At the r²SCAN level, the (11-20) surface of Ta7Fe6 in R-3m shows a surface energy γ of 2.89 J/m^2.